Computed values

We ran PBE0-D3(BJ)//ωB97X-D3(BJ) on gaseous TaHF⁻ (triplet, anion of: fluorohydridotantalum) (remark: the singlet is spin-contaminated, so the true gap is probably about twice this) and found that its electronic energy of the singlet state with respect to the triplet state is 0.24 eV. We ran ωB97M-V//ωB97X-D3(BJ) on gaseous TiI2 (name: titanium diiodide) (remark: the singlet is spin-contaminated, so the true gap is probably about twice this) and found that its electronic energy of the singlet state with respect to the triplet state is 0.37 eV. We ran r2SCAN-D4//ωB97X-D3(BJ) on gaseous MoCpH (name: (cyclopentadienyl)hydridomolybdenum) (remark: the singlet is spin-contaminated, so the true gap is probably about twice this; a ground state's spin is unsure) and found that its electronic energy of the singlet state with respect to the triplet state is 0.26 eV. When gaseous NiH2 (name: nickel dihydride) is calculated with PBE0-D3(BJ)//ωB97X-D3(BJ) (remark: a ground state's spin is unsure), the electronic energy of the singlet state with respect to the triplet state is 0.24 eV. We ran ωB97M-V//ωB97X-D3(BJ) on gaseous RuHF2⁻ (triplet, anion of: difluorohydridoruthenium) (remark: the singlet is spin-contaminated, so the true gap is probably about twice this) and found that its electronic energy of the singlet state with respect to the triplet state is 0.34 eV. We ran ωB97M-V//ωB97X-D3(BJ) on gaseous MoBr2(CO)2 (name: dibromodicarbonylmolybdenum) (remark: the singlet is spin-contaminated, so the true gap is probably about twice this) and found that its electronic energy of the singlet state with respect to the triplet state is 0.22 eV. When gaseous TaEtCl⁺ (triplet, rearranged, cation of: chloro(ethyl)tantalum) is calculated with B2GP-PLYP-D3(BJ)//ωB97X-D3(BJ) (remark: the singlet is spin-contaminated, so the true gap is probably about twice this), the electronic energy of the singlet state with respect to the triplet state is 0.14 eV. When gaseous WF3Cl2⁻ (triplet, anion of: dichlorotrifluorotungsten) is calculated with ωB97M-V//ωB97X-D3(BJ) (remark: the singlet is spin-contaminated, so the true gap is probably about twice this), the electronic energy of the singlet state with respect to the triplet state is 0.36 eV.